First-principles data

| compound | functional | remark | dissociation energy at 0 K [eV] |
|---|---|---|---|
| gas-phase dissociation MoMeCl2⁻ → MoMeCl + Cl⁻ | ωB97M-V//ωB97X-D3(BJ) | not checked against measurements | 2.61 |